DFT results

- Hf3K4Se14 (space group C2/c, monoclinic): r2SCAN+rVV10 B0 18 GPa